Simulation summary

Compound & Space group & System & Functional & Remark & Result \\
\hline
Y2GaSn2As & Amm2 & -1.6% uniaxial strain along [100] & GGA-PBE & - & DOS near E$_F$ (about ±0.2 eV) 0.386 states/eV per atom; uniaxial tensile stress (negative in compression) -1.739 GPa \\
Cu2NiSn & Amm2 & +2% biaxial strain in the (001) plane & GGA-PBEsol & - & DOS near E$_F$ (about ±0.2 eV) 0.432 states/eV per atom; strain energy per atom 6.358 meV/atom; mean in-plane stress (negative in compression) 3.973 GPa \\
hcp Al & P6$_3$/mmc, no. 194 & - & GGA-PBEsol & - & DOS near E$_F$ (about ±0.2 eV) 0.424 states/eV per atom \\
WPI & P-6m2, no. 187 & under 2 GPa & LDA & - & DOS near E$_F$ (about ±0.2 eV) 0.499 states/eV per atom \\
AuAg3In3Ga & Amm2 & -2% biaxial strain in the (010) plane & GGA-PBE & - & DOS near E$_F$ (about ±0.2 eV) 0.337 states/eV per atom; strain energy per atom 3.558 meV/atom; mean in-plane stress (negative in compression) -1.058 GPa \\
LiNiO2 & R-3m & at 10 GPa & GGA-PBEsol & - & DOS near E$_F$ (about ±0.2 eV) 0.604 states/eV per atom; Fermi velocity averaged over the Fermi surface 1.685 10⁵ m/s; spin polarisation of the electronic states near the Fermi level 99.91 %; maximum local spin moment 0.730 μB \\
ZrTi5 & P-6m2 & - & LDA & - & DOS near E$_F$ (about ±0.2 eV) 1.046 states/eV per atom \\
LiAu$_2$As$_2$ & I4/mmm, no. 139 & - & GGA-PBE & - & DOS near E$_F$ (about ±0.2 eV) 0.236 states/eV per atom \\
HfVN$_2$ & P4/mmm, no. 123 & - & AM05 & - & DOS near E$_F$ (about ±0.2 eV) 0.726 states/eV per atom; Fermi velocity averaged over the Fermi surface 4.407 10⁵ m/s \\
NbW$_6$ & Fmmm, no. 69 & -3% uniaxial deformation along [100], cell otherwise fixed & LAK & doubtful: the k-mesh, or the interpolation on it, may be too coarse & DOS near E$_F$ (about ±0.2 eV) 0.358 states/eV per atom \\
WAlN$_2$ & P3m1, no. 156 & +2.4% biaxial strain parallel to (0001) & GGA-PBE & - & DOS near E$_F$ (about ±0.2 eV) 0.715 states/eV per atom; Fermi velocity averaged over the Fermi surface 2.348 10⁵ m/s \\
PbGe$_4$ & I-4m2, no. 119 & +2.4% biaxial strain parallel to (001) & optB88-vdW & doubtful & DOS near E$_F$ (about ±0.2 eV) 0.167 states/eV per atom \\